Task: estimate the ωB97M-V/SMD//B3LYP-D4 result for the Si–N bond-breaking reaction between H2F3⁻ and a cluster mimicking silicon nitride (Si(NHSiH3)2(NH2)-NH2) under aqueous conditions (associative pathway, 3 additional explicit waters, etchant concentration 1 mol/L) (remark: this method missed its lab check; another path, with a much lower barrier, may be taken instead; a deeper minimum may come first, from which it would be higher; ωB97M-V's Si-N barriers are far below those from measured etch rates).
Answer: Δ‡G at 25 °C (greatest increase from the reactants or any preceding local minimum) 22.3 kJ/mol and log10 of the pseudo-first-order Eyring rate constant per bond in s⁻¹ at 25 °C and 1 mol/L etchant 8.9

Task: estimate the ωB97M-V/SMD//B3LYP-D4 result for the aqueous oxidation of the Si-Ge bond of Si(OH)2-Ge on an edge of a ten-atom cage cut from silicon and capped with H, as on a (100) face, with Si elsewhere (a cluster model of SiGe) by H2O2 (3 more waters included explicitly, 1 mol dm⁻³ etchant, oxidation proceeds stepwise) (remark: this method missed its lab check; ωB97M-V's barriers for Ge and SiGe are far above those from measured etch rates).
Answer: Δ‡G at 25 °C (greatest increase from the reactants or any preceding local minimum) 80.8 kJ/mol, log10 of the pseudo-first-order Eyring rate constant per bond in s⁻¹ at 25 °C and 1 mol/L etchant -1.4 and log10 of the dilute-limit bimolecular TST rate constant per bond in M⁻¹ s⁻¹ at 25 °C -1.4

Task: estimate the PBE0-D3(BJ)/SMD//B3LYP-D4 result for the reaction of H3PO4(aq) with the low-k SiOCH model cluster Si(CH3)(OH)2-OSiH3 that cleaves the Si–O bond (associative pathway, 6 additional explicit waters, etchant concentration 1 mol/L) (remark: this method missed its lab check).
Answer: Δ‡G at 25 °C (greatest increase from the reactants or any preceding local minimum) 71.1 kJ/mol and log10 of the pseudo-first-order Eyring rate constant per bond in s⁻¹ at 25 °C and 1 mol/L etchant 0.3

Q: What does LC-ωPBE-D3(BJ)/SMD//B3LYP-D4 give for the aqueous cleavage of the Si-O bond of Si-OH at a corner of the cube Si8O12, whose other corners bear H (a cluster model of SiO2) by F⁻ (associative pathway, 3 additional explicit waters, etchant concentration 1 mol/L) (remark: this method missed its lab check)?
A: The Δ‡G at 25 °C (greatest increase from the reactants or any preceding local minimum) is 120.8 kJ/mol and the log10 of the pseudo-first-order Eyring rate constant per bond in s⁻¹ at 25 °C and 1 mol/L etchant is -8.4.

Task: estimate the ωB97M-V/C-PCM//B3LYP-D4 result for the aqueous reaction of water with the SiGe model cluster Si(OH)3-Ge(GeH3)3 that breaks the Si–Ge bond (competing associative path, not the lowest found, 3 extra explicit waters, pure water) (remark: this method missed its lab check; ωB97M-V's barriers for Ge and SiGe are far above those from measured etch rates).
Answer: Δ‡G at 25 °C (greatest increase from the reactants or any preceding local minimum) 66.5 kJ/mol

Task: estimate the r²SCAN-D4/SMD//B3LYP-D4 result for the aqueous cleavage of the Si-Si bond of SiH(OSiH3)2-SiH3 (a cluster model of silicon's native oxide) by water (helped by NH3) (associative pathway, 3 additional explicit waters, etchant concentration 1 mol/L) (remark: this method missed its lab check).
Answer: Δ‡G at 25 °C (greatest increase from the reactants or any preceding local minimum) 48.7 kJ/mol and log10 of the pseudo-first-order Eyring rate constant per bond in s⁻¹ at 25 °C and 1 mol/L etchant 4.3

Task: estimate the ωB97M-V/C-PCM//B3LYP-D4 result for Ge–N bond cleavage in GeF3-NHGe(OH)3 (a cluster model of an oxidized germanium nitride surface) by HCl in aqueous solution (reactants plus 3 explicit H2O, preformed etchant complex conc. 1 M, associative mechanism, alt. to lowest path found) (remark: this method missed its lab check; rough, as a constrained structure stands in for a saddle).
Answer: Δ‡G at 25 °C (greatest increase from the reactants or any preceding local minimum) 53.3 kJ/mol

Task: estimate the ωB97M-V/C-PCM//B3LYP-D4 result for Ge–O bond cleavage in Ge(OH)3-OSiH3, a cluster model of oxidized SiGe, via acidic hydrolysis with H3O⁺ in aqueous solution (extra explicit waters: 2, etchant: 1 M, mechanism: associative, path: alternative to the lowest found) (remark: this method missed its lab check; probably too high, as the hydronium must stay beside the bond).
Answer: Δ‡G at 25 °C (greatest increase from the reactants or any preceding local minimum) 66.9 kJ/mol